{"compound": "amorphous Al2O3 with 7.2 OH per nm²", "system": "reaction O-[C3H9Si]* + WCl5 → O-WCl4* + [C3H9Si]Cl at a full inhibitor layer of (dimethylamino)trimethylsilane (bound by SiMe3(NMe2) + H* → SiC3H9* + C2H7N; 2.7 per nm²), 1.11 nm² cell, gas at 10 Pa", "method": "transition-state theory on r2SCAN+rVV10", "remark": "not checked against measurements; one patch of a glass that a learned potential made; the slab has a lower form; with estimated vibrations", "log10 of the attempt frequency for reaction from the adsorbed state in s⁻¹ at 400 °C": 11.1, "lg(k/s⁻¹) for the reaction starting from the adsorbed state, 400 °C": 1.6}
{"compound": "bare Ru(0001) slab", "system": "reaction [C3H8N]* + HfCl4 → Cl* + [C3H8N]HfCl3* at a full inhibitor layer of trimethylamine (bound by NMe3 → C3H8N* + ½ H2; 3.2 per nm²), 1.57 nm² cell, gas at 10 Pa", "method": "transition-state theory on r2SCAN+rVV10", "remark": "not checked against measurements; from a constrained structure, not a true saddle; the top may be a constrained point on the way into the layer; with estimated vibrations", "log10 of the attempt frequency for reaction from the adsorbed state in s⁻¹ at 250 °C": 13.0, "lg(k/s⁻¹) for the reaction starting from the adsorbed state, 250 °C": 10.6}
{"compound": "bare Mo(110) slab", "system": "reaction Ru(tmm)(CO)3 → Ru(tmm)(CO)3* (between the inhibitors; Ru(tmm)(CO)3 = tricarbonyl(trimethylenemethane)ruthenium) at a full inhibitor layer of ethanol (bound by EtOH → C2H5O* + ½ H2; 5.9 per nm²), 1.54 nm² cell, gas at 10 Pa", "method": "transition-state theory on r2SCAN+rVV10", "remark": "not checked against measurements; from a constrained structure, not a true saddle; the inhibitors move aside, over an unknown barrier; the top may be a constrained point on the way into the layer; with estimated vibrations", "log10 of the attempt frequency for reaction from the adsorbed state in s⁻¹ at 250 °C": 11.0, "lg(k/s⁻¹) for the reaction starting from the adsorbed state, 250 °C": 2.0}
{"compound": "hydroxylated m-ZrO2(-111) surface (4.5 bridging OH/nm²)", "system": "reaction O-[C6H11]* + Ru(EtCp)2 → O-Ru(EtCp)* + [C6H11]EtCp* (Ru(EtCp)2 = bis(ethylcyclopentadienyl)ruthenium) at a full inhibitor layer of 3-hexyne (bound by hexyne + H* → C6H11*; 3.0 per nm²), 1.33 nm² cell, gas at 10 Pa", "method": "transition-state theory on r2SCAN+rVV10", "remark": "not checked against measurements; from a constrained structure, not a true saddle; with estimated vibrations", "log10 of the attempt frequency for reaction from the adsorbed state in s⁻¹ at 250 °C": 12.5, "lg(k/s⁻¹) for the reaction starting from the adsorbed state, 250 °C": -65.7}
{"compound": "a-Si3N4 surface at coverages of 4.3 nm⁻² for F and 4.3 nm⁻² for NH", "system": "reaction HfCl4 → HfCl3* + Cl* (opening one of the surface's Si-N bonds), 1.16 nm² cell, gas at 10 Pa", "method": "transition-state theory on r2SCAN+rVV10", "remark": "this method missed its lab check on sticking probabilities; its edge-sharing tetrahedra may be unusually reactive; one patch of a glass that a learned potential made; the saddle covers only part of the step; the slab has a lower form; with estimated vibrations", "log10 of the attempt frequency for reaction from the adsorbed state in s⁻¹ at 250 °C": 12.0, "lg(k/s⁻¹) for the reaction starting from the adsorbed state, 250 °C": 0.3}
{"compound": "a-SiO2 with a surface OH coverage of 4.1 per nm²", "system": "reaction O-[C4H12NSi]* + MoOCl4 → O-MoCl4(O[C4H12NSi])* at a full inhibitor layer of bis(dimethylamino)dimethylsilane (bound by SiMe2(NMe2)2 + H* → SiC4H12N* + C2H7N; 2.1 per nm²), less one molecule per cell,, 1.45 nm² cell, gas at 10 Pa", "method": "transition-state theory on r2SCAN+rVV10", "remark": "not checked against measurements; one patch of a glass that a learned potential made; the adsorbed precursor is ionized, so this holds only at about one per cell; the reference layer relaxed to a lower form; the slab has a lower form; with estimated vibrations", "log10 of the attempt frequency for reaction from the adsorbed state in s⁻¹ at 400 °C": 12.9, "lg(k/s⁻¹) for the reaction starting from the adsorbed state, 400 °C": -3.8}
{"compound": "clean TiN(100) surface", "system": "reaction [C2H6N]* + Ru(C6H6)(chd) → [C2H6N]Ru(C6H6)* + chd (Ru(C6H6)(chd) = (benzene)(1,3-cyclohexadiene)ruthenium) at a full inhibitor layer of bis(dimethylamino)dimethylsilane (bound by SiMe2(NMe2)2 → SiC4H12N* + C2H6N*; 1.1 per nm²), 1.78 nm² cell, gas at 10 Pa", "method": "transition-state theory on r2SCAN+rVV10", "remark": "not checked against measurements; from a constrained structure, not a true saddle; its electronic state is in doubt; the true top may be higher; with estimated vibrations", "log10 of the attempt frequency for reaction from the adsorbed state in s⁻¹ at 250 °C": 13.0, "lg(k/s⁻¹) for the reaction starting from the adsorbed state, 250 °C": -12.6}
{"compound": "bare W(110) slab", "system": "reaction Hf(NMe2)4 → Hf(NMe2)3* + NMe2* (Hf(NMe2)4 = tetrakis(dimethylamido)hafnium) at a full inhibitor layer of butanethiol (bound by BuSH → C4H9* + S* + ½ H2; 2.7 per nm²), less one molecule per cell,, 1.48 nm² cell, gas at 10 Pa", "method": "transition-state theory on r2SCAN+rVV10", "remark": "not checked against measurements; with estimated vibrations", "log10 of the attempt frequency for reaction from the adsorbed state in s⁻¹ at 250 °C": 12.8, "lg(k/s⁻¹) for the reaction starting from the adsorbed state, 250 °C": 6.7}
{"compound": "amorphous HfO2 with 6.7 OH per nm²", "system": "reaction [C4H10N]* + HfCl4 → Cl* + [C4H10N]HfCl3 at a full inhibitor layer of butylamine (bound by BuNH2 + OH* → C4H10N* + H2O; 4.2 per nm²), less one molecule per cell,, 1.19 nm² cell, gas at 10 Pa", "method": "transition-state theory on r2SCAN+rVV10", "remark": "not checked against measurements; from a constrained structure, not a true saddle; one patch of a glass that a learned potential made; the constraint may raise the top; the products lie above the transition state; with estimated vibrations", "log10 of the attempt frequency for reaction from the adsorbed state in s⁻¹ at 250 °C": 13.1, "lg(k/s⁻¹) for the reaction starting from the adsorbed state, 250 °C": 2.7}
{"compound": "Cu2O(100) with 5.6 bridging OH per nm² (a model of copper's native oxide)", "system": "reaction [C6H6N]* + Ru(EtCp)2 → EtCp* + [C6H6N]Ru(EtCp) (Ru(EtCp)2 = bis(ethylcyclopentadienyl)ruthenium) at a full inhibitor layer of aniline (bound by aniline + OH* → C6H6N* + H2O; 4.2 per nm²), 1.43 nm² cell, gas at 10 Pa", "method": "transition-state theory on r2SCAN+rVV10", "remark": "not checked against measurements; a surface atom is drawn up, over an unknown barrier; from a constrained structure, not a true saddle; with estimated vibrations", "log10 of the attempt frequency for reaction from the adsorbed state in s⁻¹ at 250 °C": 14.0, "lg(k/s⁻¹) for the reaction starting from the adsorbed state, 250 °C": -37.8}
{"compound": "bare Cu(111) slab", "system": "reaction [C6H6N]* + SiH2I2 → I* + [C6H6N]SiH2I at a full inhibitor layer of aniline (bound by aniline → C6H6N* + ½ H2; 5.4 per nm²), 1.48 nm² cell, gas at 10 Pa", "method": "transition-state theory on r2SCAN+rVV10", "remark": "not checked against measurements; a lower path may exist; from a constrained structure, not a true saddle; with estimated vibrations", "log10 of the attempt frequency for reaction from the adsorbed state in s⁻¹ at 400 °C": 14.2, "lg(k/s⁻¹) for the reaction starting from the adsorbed state, 400 °C": -22.5}
{"compound": "bare Co(0001) slab", "system": "reaction Hf(NMe2)4 → Hf(NMe2)3* + NMe2* (Hf(NMe2)4 = tetrakis(dimethylamido)hafnium) at a full inhibitor layer of 3-hexyne (bound by hexyne → C6H9* + ½ H2; 3.4 per nm²), less one molecule per cell,, 1.47 nm² cell, gas at 10 Pa", "method": "transition-state theory on r2SCAN+rVV10", "remark": "not checked against measurements; from a constrained structure, not a true saddle; with estimated vibrations", "log10 of the attempt frequency for reaction from the adsorbed state in s⁻¹ at 250 °C": 9.9, "lg(k/s⁻¹) for the reaction starting from the adsorbed state, 250 °C": -10.8}
{"compound": "bare Pt(111) slab", "system": "reaction Ru(tmm)(CO)3 → Ru(tmm)(CO)2* + CO* (Ru(tmm)(CO)3 = tricarbonyl(trimethylenemethane)ruthenium) at a full inhibitor layer of acetylacetone (enol) (bound by Hacac → C5H7O2* + ½ H2; 2.4 per nm²), 1.67 nm² cell, gas at 10 Pa", "method": "transition-state theory on r2SCAN+rVV10", "remark": "not checked against measurements; a higher saddle may lie on the way; from a constrained structure, not a true saddle; with estimated vibrations", "log10 of the attempt frequency for reaction from the adsorbed state in s⁻¹ at 250 °C": 11.8, "lg(k/s⁻¹) for the reaction starting from the adsorbed state, 250 °C": -12.8}
{"compound": "NH2/H-terminated Si(100)-(2×1) (one of each per dimer, all NH2 on the same side of the dimer row)", "system": "reaction Si-H* + aniline → Si-NHPh* + H2, 1.18 nm² cell, gas at 10 Pa", "method": "transition-state theory on r2SCAN+rVV10", "remark": "this method missed its lab check on sticking probabilities; with estimated vibrations", "log10 of the attempt frequency for reaction from the adsorbed state in s⁻¹ at 250 °C": 11.2, "lg(k/s⁻¹) for the reaction starting from the adsorbed state, 250 °C": -6.5}